A (001) surface slab of Ir-Rh compound Ir2Rh (ca. 11 Å thick, outermost rhodium exchanged for silver) was studied in v2-sregTM, where its vacuum work function equals 5.15 eV. The (001) surface of Rh-Ni compound Rh2Ni3 (Immm) (12.8 Å thick layer) was studied in SOGGA, where its vacuum work function equals 4.79 eV. Within PBEsol, the (100) surface of CaCo2BP (I4mm) (7.2 Å thick layer) is found to have a vacuum work function of 4.17 eV. Within mBEEF, the (100) surface of zirconium platinum germanide ZrPt7Ge2 (I4/mmm) (6.0 Å thick layer) is found to have a vacuum work function of 5.08 eV.